Computed values

When a (210)-oriented cubic perovskite rubidium tantalate surface is calculated with DFT-r2SCAN, the surface formation energy is 0.93 J m-2.
We ran DFT-PBEsol on the (0001) surface of UPt3 (P63/mmc) and found that its surface formation energy is 1.53 J m-2.
We ran DFT-r2SCAN on a (31-2)-oriented TiDy10Si9O34 surface (Cm) (remark: may be polar) and found that its surface formation energy is 1.40 J m-2.
When the (10-11) surface of SrPb2V2O8 (R-3m) is calculated with DFT-r2SCAN (remark: perhaps lowered by a distortion), the surface formation energy is 0.45 J m-2.